DFT results

LDA predicts that Cu2Zn3Ga3 intermetallic (R32) has a volume of 14 Å^3/atom.
HSE06 gives VOCl2 (C2/m) (at the lattice parameters of NbOCl2) a theoretical electronic band gap of 1.4 eV.
SevenNet-0 (machine-learned potential) gives VMoRh10 intermetallic (Imm2) an incompressibility of 250 GPa.
BEEF-vdW predicts that Co7Au (Fm-3m) (on the lattice of Co7Cu) has an incompressibility of 261 GPa.
PBEsol gives NaCaIrH6 (sodium calcium iridium hydride) (P4/nmm) an incompressibility of 39 GPa.
HLE17 gives CaBaSbH (P63mc) (remark: doubtful) a directionally averaged hole effective mass (harmonic mean) of 1.581 m₀.
SevenNet-0 (machine-learned potential) predicts that ZrFeRu4 intermetallic (F-43m) has a volume of 16 Å^3/atom.
TASK predicts that Al2B3P4As (R3m) has a theoretical electronic band gap of 1.1 eV.
LAK predicts that LuTaO4 (lutetium tantalum oxide) (Cmc21) (uniaxial strain ∥ [001]: +3%, transverse dimensions constant) has a theoretical direct gap E_g,dir of 4.552 eV.
r2SCAN+rVV10 predicts that PtZn7Ni intermetallic (Fmm2) has a near-Fermi-level density of states (DOS, window half-width ≈ 0.2 eV) of 0.300 states/eV per atom.
PBEsol+DMFT predicts that RhPd4Zn5 intermetallic (P4/mmm) (uniaxial strain ε = +2% along [001]) has a highest long-lived on-site d-electron moment in the paramagnetic (PM) phase of 0.027 Bohr magnetons, a largest unscreened (instantaneous) d-shell local moment of 0.991 Bohr magnetons and a QP mass enhancement of 1.016.
PET-OMat-S (machine-learned potential) predicts that Zn2MnO3 (zinc manganese oxide) (P-3m1) (remark: without LO-TO splitting) has an ω_max(Γ) of 485 cm^-1.
HSE06 predicts that YFe2Al2 intermetallic (I4/mmm) (without spin polarization) has a theoretical electronic band gap of 0.0 eV.
r2SCAN+rVV10 gives MgTiFe4 (F-43m) (remark: doubtful) an elastic stiffness coefficient c44 of 84.31 GPa, a largest atomic spin magnetic moment of 2.487 Bohr magnetons, an orbital magnetic moment of the most magnetic element of 0.047 Bohr magnetons, a Hill-averaged Poisson ratio of 0.246, a longitudinal acoustic velocity (polycrystalline average) of 5.667 km s⁻¹ and a v_t (polycrystal) of 3.288 km s⁻¹.
HSE06 predicts that Ti3C2O (C2/m) has a Θ_D (elastic) of 918.6 K.
r2SCAN gives ScRe5 intermetallic (C2/m) a volume of 15 Å^3/atom.